When Mo₅Sc in Cmmm is calculated with HSE12s, the electronic DOS in a window of about ±0.4 eV centered on the Fermi energy is 0.510 states/eV per atom.
We ran DFT (LDA) on the GaRh₃(111) surface in Pm3̄m (13.1 Å slab) and found that its surface energy σ is 1.93 J m-2.
When MoW₆ in Fmmm is calculated with r²SCAN+SOC, the volume is 15.9 Å3/atom.
We ran DFT-r2SCAN on the tetragonal yttrium fluorosulfide(100) surface (14.9 Å slab) and found that its E_vac − E_VBM is 5.81 eV.